DFT results

We ran rev-vdW-DF2 on the reaction HfCp2Cl2* → HfCp2Cl* + Cl* on Si-terminated HfSi(210) (axes b < c < a) and found that its d(Hf–Cl) at the transition state for the bond being cleaved is 3.26 Å, its absolute value of the transition-state imaginary frequency, frozen slab is 47 cm^-1, its transition-state net Bader charge of the adsorbate is -0.31 e and its ZPE difference between transition state and initial state is -0.01 eV.
When the reaction HfH(cyclo[CCHCHCHCH])Cp(NH)Cl* → HfH(cyclo[CCHCHCHCH])Cp(NH)* + Cl* on Hf/N-terminated HfN(100) is calculated with rev-vdW-DF2, the d(Hf–Cl) at the transition state for the bond being cleaved is 3.73 Å, the absolute value of the transition-state imaginary frequency, frozen slab is 36 cm^-1, the transition-state net Bader charge of the adsorbate is -2.04 e and the ZPE difference between transition state and initial state is -0.01 eV.